Simulation summary

N replacing O near the interface of an amorphous Al2O3 layer on amorphous InGa3Zn2O8, 6.3 Å from interface 1 in a-InGa3Zn2O8, coordinated by 1 Ga, 2 In and 1 Zn by HISS (remark: one site in one model; a metastable level in HSE06; not converged with the cell's size; the same calculation in HSE06 missed its lab check) => Fermi level above the amorphous InGa3Zn2O8 VBM at which charge states +1 and 0 have equal formation energy 2.81 eV